crystal & symmetry & system & method & result \\
\hline
InAlNSb & P3m1 & +3% shear deformation between [11$\bar{2}$0] and [1$\bar{1}$00] & PBEsol+D3 & calculated band gap 0.00 eV \\
indium gallium nitride InGaN$_{2}$ & R3m & -2.4% (0001) biaxial strain & DFT-PBE & strain normal to the (0001) plane 1.251 % \\